First-principles data

At the PET-OMat-S (machine-learned potential) level, rhombohedral WNb2Co (R-3m, rhombohedral) shows a lowest q = 0 optical phonon frequency ν_opt (minus sign if imaginary) of -48.19 1/cm.
At the HSE06 level, ScTa2Sn4 (I4/mmm) shows a lowest q = 0 optical phonon frequency ν_opt (minus sign if imaginary) of -41.23 1/cm.
At the PET-MAD-S 1.6 (machine-learned potential) level, orthorhombic Sc2CuAgTe4 (Ima2, orthorhombic) shows a lowest q = 0 optical phonon frequency ν_opt (minus sign if imaginary) of 44.33 1/cm.
According to SevenNet-0 (machine-learned potential), tetragonal ScFeNiGe2 (I-4m2, tetragonal) has a lowest q = 0 optical phonon frequency ν_opt (minus sign if imaginary) of 79.11 1/cm.
At the r²SCAN level, tetragonal Y2Mn3CoSi4 (P-4m2, tetragonal) (remark: doubtful) shows a lowest q = 0 optical phonon frequency ν_opt (minus sign if imaginary) of 121.3 1/cm.
According to HSE06, orthorhombic TaMoCo3Ni3 (Amm2, orthorhombic) has a lowest q = 0 optical phonon frequency ν_opt (minus sign if imaginary) of 107.9 1/cm.
At the SevenNet-0+D3(BJ) (machine-learned potential) level, triclinic C18H10Te4 (P-1, triclinic) shows a lowest q = 0 optical phonon frequency ν_opt (minus sign if imaginary) of 31.45 1/cm.
According to PET-MAD-S 1.6 (machine-learned potential), hexagonal RbKNaP (P63mc, hexagonal) has a lowest q = 0 optical phonon frequency ν_opt (minus sign if imaginary) of 53.21 1/cm.
At the PET-OMat-S (machine-learned potential) level, trigonal B6PBi3Sb2 (P3m1, trigonal) shows a lowest q = 0 optical phonon frequency ν_opt (minus sign if imaginary) of 42.29 1/cm.
According to r²SCAN, tetragonal Mn2NiSn (P4/mmm, tetragonal) has a lowest q = 0 optical phonon frequency ν_opt (minus sign if imaginary) of 93.67 1/cm.
At the PET-OMat-S (machine-learned potential) level, orthorhombic Pb2SnSSe2 (Imm2, orthorhombic) shows a lowest q = 0 optical phonon frequency ν_opt (minus sign if imaginary) of -34.43 1/cm.
According to MACE-MPA-0 (machine-learned potential), La2Sc4Sb2S (Cm) has a lowest q = 0 optical phonon frequency ν_opt (minus sign if imaginary) of 57.91 1/cm.
According to PET-MAD-S 1.6 (machine-learned potential), SrLi2SiTe4 (I222) has a lowest q = 0 optical phonon frequency ν_opt (minus sign if imaginary) of 53.35 1/cm.
At the SevenNet-0 (machine-learned potential) level, rhombohedral Ti2V3Mo (R-3m, rhombohedral) (remark: doubtful: it relaxed to a cell whose proportions differ from the given one's by over 8%) shows a lowest q = 0 optical phonon frequency ν_opt (minus sign if imaginary) of 90.52 1/cm.
At the PBEsol level, Ta7Pd6 (R-3m) shows a lowest q = 0 optical phonon frequency ν_opt (minus sign if imaginary) of 64.61 1/cm.
At the PBEsol level, tetragonal Fe4IrCoSi2 (P-4m2, tetragonal) shows a lowest q = 0 optical phonon frequency ν_opt (minus sign if imaginary) of 115.0 1/cm.
At the SevenNet-l3i5 (machine-learned potential) level, cubic Cu3HgTe4 (P-43m, cubic) shows a lowest q = 0 optical phonon frequency ν_opt (minus sign if imaginary) of 40.93 1/cm.
According to PET-OMat-S (machine-learned potential), rhombohedral MoAgCl6 (R-3, rhombohedral) has a lowest q = 0 optical phonon frequency ν_opt (minus sign if imaginary) of 40.52 1/cm.
According to MACE-MPA-0 (machine-learned potential), orthorhombic Pt4PdNi (Cmmm, orthorhombic) has a lowest q = 0 optical phonon frequency ν_opt (minus sign if imaginary) of -35.55 1/cm.
At the HSE06 level, triclinic PbSnGePAs (P1, triclinic) shows a lowest q = 0 optical phonon frequency ν_opt (minus sign if imaginary) of 54.73 1/cm.
According to PET-OMat-S (machine-learned potential), tetragonal Ti5Ru3 (P4/mmm, tetragonal) has a lowest q = 0 optical phonon frequency ν_opt (minus sign if imaginary) of 81.70 1/cm.
At the MACE-MPA-0 (machine-learned potential) level, tetragonal LaYTi2O6 (P4/mmm, tetragonal) shows a lowest q = 0 optical phonon frequency ν_opt (minus sign if imaginary) of -125.9 1/cm.
At the PBEsol level, Au2GaAl2 (Cmc21) shows a lowest q = 0 optical phonon frequency ν_opt (minus sign if imaginary) of 25.71 1/cm.
At the PBEsol level, rhombohedral W4Mo3 (R-3m, rhombohedral) shows a lowest q = 0 optical phonon frequency ν_opt (minus sign if imaginary) of 136.7 1/cm.